{"formula": "bare W(110) versus amorphous SiO2 with 4.1 OH per nm²", "case": "initial uptake of bis(cyclopentadienyl)dimethylhafnium after the inhibitor aniline (100 Pa; a full layer wherever it stays), precursor at 10 Pa", "xc": "transition-state theory on r²SCAN+rVV10 (no better than guessing on published processes)", "remark": "this method missed its lab check on sticking probabilities; first steps on ideal surfaces, not a film's selectivity; one patch of a glass that a learned potential made; the slab has a lower form; this approach missed its lab check on selectivity; uptake on W(110) is rough", "log10 of the ratio of the uptake rate on W(110) to that on SiO₂ at 150 °C": -5.0, "log10 of the ratio of the uptake rate on W(110) to that on SiO₂ at 250 °C": -5.5, "log10 of the ratio of the uptake rate on W(110) to that on SiO₂ at 350 °C": -5.6}